transition-state theory on r2SCAN+rVV10 run on single Cu adatom at a close-packed step on Cu(100) with Si in every other edge site (remark: this method missed its lab check on barriers; the added element's arrangement is assumed) finished: hop frequency per pathway on the terrace at 25 °C = 69 s⁻¹, hop frequency per pathway on the terrace at 100 °C = 9800 s⁻¹, hop frequency per pathway on the terrace at 250 °C = 2.8e+06 s⁻¹, hop frequency per pathway on the terrace at 400 °C = 6.5e+07 s⁻¹
transition-state theory on RPBE with PBEsol's prefactor run on single Rh adatom at an A-type step on Rh(111) with Co in every other edge site (remark: the same calculation in r2SCAN+rVV10 missed its lab check on barriers; the added element's arrangement is assumed) finished: hop frequency per pathway on the terrace at 25 °C = 1.8e+09 s⁻¹, hop frequency per pathway on the terrace at 100 °C = 7.5e+09 s⁻¹, hop frequency per pathway on the terrace at 250 °C = 3.9e+10 s⁻¹, hop frequency per pathway on the terrace at 400 °C = 9.7e+10 s⁻¹
transition-state theory on PBEsol run on single Ru adatom at a B step of stepped Ru(0001) (triangular microfacet, every third step-edge site being Sn) (remark: the same calculation in r2SCAN+rVV10 missed its lab check on barriers; functionals disagree on its spin; the added element's arrangement is assumed) finished: hop frequency per pathway on the terrace at 25 °C = 0.0013 s⁻¹, hop frequency per pathway on the terrace at 100 °C = 1.7 s⁻¹, hop frequency per pathway on the terrace at 250 °C = 5700 s⁻¹, hop frequency per pathway on the terrace at 400 °C = 520000 s⁻¹